| Crystal | Symmetry | Method | Remark | Result |
|---|---|---|---|---|
| rhombohedral AgBa2Mg3 | R-3m, No. 166 | PBEsol | - | C33 35.50 GPa; C44 13.81 GPa; ħω_p (directional average) 3.250 eV; bare in-plane plasma frequency ωp,ab 3.109 eV; Drude plasma energy ħω_p along the c axis 3.515 eV; ⟨ρλ⟩ (orientational average) 17.47 10⁻¹⁶ Ω m² |
| Co2GaGe2 | P-3m1 | PBEsol | - | C33 342.8 GPa; C44 60.91 GPa; ħω_p (directional average) 3.959 eV; bare in-plane plasma frequency ωp,ab 4.302 eV; Drude plasma energy ħω_p along the c axis 3.165 eV; ⟨ρλ⟩ (orientational average) 16.49 10⁻¹⁶ Ω m² |
| YNi2In | P63/mmc | PBEsol | - | C33 130.6 GPa; C44 46.44 GPa; Poisson's ratio νH in the Hill approximation 0.333; polycrystalline P-wave velocity 4.548 km/s; isotropic aggregate VS 2.276 km/s; Debye characteristic temperature from elastic data 294.8 K |
| tetragonal AlGe2LaPt | I4mm, No. 107 | PBEsol | - | C33 164.5 GPa; C44 52.12 GPa; Poisson's ratio νH in the Hill approximation 0.323; polycrystalline P-wave velocity 4.397 km/s; isotropic aggregate VS 2.251 km/s; Debye characteristic temperature from elastic data 277.7 K |
| hexagonal AgC2SbTi4 | P-6m2, No. 187 | PBEsol | - | C33 252.7 GPa; C44 48.36 GPa; Poisson's ratio νH in the Hill approximation 0.307; polycrystalline P-wave velocity 5.885 km/s; isotropic aggregate VS 3.103 km/s; Debye characteristic temperature from elastic data 426.9 K |
| trigonal Al9CuTi2 | P-3m1, No. 164 | PBEsol | - | C33 203.3 GPa; C44 56.53 GPa; Poisson's ratio νH in the Hill approximation 0.239; polycrystalline P-wave velocity 7.394 km/s; isotropic aggregate VS 4.330 km/s; Debye characteristic temperature from elastic data 575.9 K |
| trigonal Ga2LuSrZn2 | P-3m1, No. 164 | PBEsol | - | C33 82.97 GPa; C44 34.00 GPa; ħω_p (directional average) 4.319 eV; bare in-plane plasma frequency ωp,ab 4.702 eV; Drude plasma energy ħω_p along the c axis 3.425 eV; ⟨ρλ⟩ (orientational average) 16.99 10⁻¹⁶ Ω m² |
| tetragonal PtSi2V2 | P4/mbm, No. 127 | PBEsol | - | C33 238.6 GPa; C44 139.0 GPa; Poisson's ratio νH in the Hill approximation 0.282; polycrystalline P-wave velocity 6.282 km/s; isotropic aggregate VS 3.463 km/s; Debye characteristic temperature from elastic data 485.9 K |
| hexagonal BaMg3Rh2 | P6/mmm, No. 191 | HSE06 | - | C33 104.2 GPa; C44 37.45 GPa; Poisson's ratio νH in the Hill approximation 0.317; polycrystalline P-wave velocity 4.249 km/s; isotropic aggregate VS 2.198 km/s; Debye characteristic temperature from elastic data 261.5 K |
| hexagonal Ag4PdSr | P-6m2, No. 187 | PBEsol | - | C33 168.8 GPa; C44 35.53 GPa; Poisson's ratio νH in the Hill approximation 0.314; polycrystalline P-wave velocity 4.005 km/s; isotropic aggregate VS 2.084 km/s; Debye characteristic temperature from elastic data 255.2 K |
| Ta3HfW2 | P4/mmm | PBEsol | - | C33 287.9 GPa; C44 68.47 GPa; Poisson's ratio νH in the Hill approximation 0.350; polycrystalline P-wave velocity 4.141 km/s; isotropic aggregate VS 1.991 km/s; Debye characteristic temperature from elastic data 256.8 K |
| tetragonal LaPt2ScZn | I-4m2, No. 119 | PBEsol | - | C33 178.1 GPa; C44 11.76 GPa; ħω_p (directional average) 3.673 eV; bare in-plane plasma frequency ωp,ab 3.835 eV; Drude plasma energy ħω_p along the c axis 3.326 eV; ⟨ρλ⟩ (orientational average) 14.29 10⁻¹⁶ Ω m² |
| SrMg6Al2 | P4/mmm | PBEsol | - | C33 49.11 GPa; C44 30.71 GPa; Poisson's ratio νH in the Hill approximation 0.270; polycrystalline P-wave velocity 5.539 km/s; isotropic aggregate VS 3.108 km/s; Debye characteristic temperature from elastic data 357.0 K |
| hexagonal Ag5La | P6/mmm, No. 191 | HSE06 | - | C33 120.8 GPa; C44 22.15 GPa; Poisson's ratio νH in the Hill approximation 0.351; polycrystalline P-wave velocity 3.498 km/s; isotropic aggregate VS 1.676 km/s; Debye characteristic temperature from elastic data 201.1 K |
| tetragonal AlCY2Zn | P4/mmm, No. 123 | HSE06 | - | C33 197.1 GPa; C44 75.82 GPa; Poisson's ratio νH in the Hill approximation 0.200; polycrystalline P-wave velocity 6.189 km/s; isotropic aggregate VS 3.789 km/s; Debye characteristic temperature from elastic data 463.6 K |
| rhombohedral BiCd2InO6 | R3, No. 146 | PBE0+SOC | - | C33 187.2 GPa; C44 59.25 GPa; Poisson's ratio νH in the Hill approximation 0.322; polycrystalline P-wave velocity 5.370 km/s; isotropic aggregate VS 2.751 km/s; Debye characteristic temperature from elastic data 388.5 K |
| hexagonal Al3Cu2Y | P6/mmm, No. 191 | PBEsol | - | C33 218.2 GPa; C44 84.28 GPa; ħω_p (directional average) 4.369 eV; bare in-plane plasma frequency ωp,ab 4.525 eV; Drude plasma energy ħω_p along the c axis 4.038 eV; ⟨ρλ⟩ (orientational average) 17.68 10⁻¹⁶ Ω m² |
| rhombohedral HI2K | R-3m, No. 166 | HSE06 | - | C33 17.63 GPa; C44 1.07 GPa; Poisson's ratio νH in the Hill approximation 0.411; polycrystalline P-wave velocity 1.889 km/s; isotropic aggregate VS 0.735 km/s; Debye characteristic temperature from elastic data 68.63 K |
| rhombohedral Ag3F3O3W | R3, No. 146 | Hartree-Fock | doubtful: it relaxed to a cell whose proportions differ from the given one's by over 8% | C33 44.47 GPa; C44 10.83 GPa; Poisson's ratio νH in the Hill approximation 0.363; polycrystalline P-wave velocity 3.056 km/s; isotropic aggregate VS 1.417 km/s; Debye characteristic temperature from elastic data 187.7 K |
| rhombohedral Ca2Pd3Sb | R-3m, No. 166 | PBEsol | - | C33 181.3 GPa; C44 29.55 GPa; ħω_p (directional average) 4.608 eV; bare in-plane plasma frequency ωp,ab 3.730 eV; Drude plasma energy ħω_p along the c axis 5.991 eV; ⟨ρλ⟩ (orientational average) 15.46 10⁻¹⁶ Ω m² |
| tetragonal CsInS2 | I-4m2, No. 119 | SG4 | - | C33 54.12 GPa; C44 20.15 GPa; Poisson's ratio νH in the Hill approximation 0.264; polycrystalline P-wave velocity 3.577 km/s; isotropic aggregate VS 2.024 km/s; Debye characteristic temperature from elastic data 219.2 K |
| trigonal HfN4Nb2Ta | P3m1, No. 156 | PBEsol | - | C33 649.5 GPa; C44 181.8 GPa; Poisson's ratio νH in the Hill approximation 0.245; polycrystalline P-wave velocity 7.147 km/s; isotropic aggregate VS 4.156 km/s; Debye characteristic temperature from elastic data 623.9 K |
| hexagonal GeLa2Ni3 | P-6m2, No. 187 | PBEsol | - | C33 116.6 GPa; C44 30.80 GPa; ħω_p (directional average) 2.983 eV; bare in-plane plasma frequency ωp,ab 3.236 eV; Drude plasma energy ħω_p along the c axis 2.396 eV; ⟨ρλ⟩ (orientational average) 18.83 10⁻¹⁶ Ω m² |
| tetragonal Nb2Ni | I4/mcm, No. 140 | PBEsol | - | C33 332.2 GPa; C44 68.12 GPa; Poisson's ratio νH in the Hill approximation 0.358; polycrystalline P-wave velocity 5.769 km/s; isotropic aggregate VS 2.716 km/s; Debye characteristic temperature from elastic data 367.0 K |